Computed values

Calculations on Cs2PtC2 in P-3m1 with r2SCAN meta-GGA yield a lowest zone-centre optic mode frequency (negative when imaginary) of 26.81 cm-1.
With DFT (PBEsol), we obtain for BCCoCu in Amm2 a near-Fermi-level density of states (DOS, window half-width ≈ 0.2 eV) of 0.525 states/eV per atom and a ⟨vF⟩ of 2.728 10⁵ m/s.